Q: What does optB88-vdW give for Ca4GeTe4Se [I4] (remark: doubtful: it includes the strain energy of another functional's geometry)?
A: The E_mix (ref. Ca4GeSe5 and Ca4GeTe5, both I4) is 16.18 meV atom⁻¹.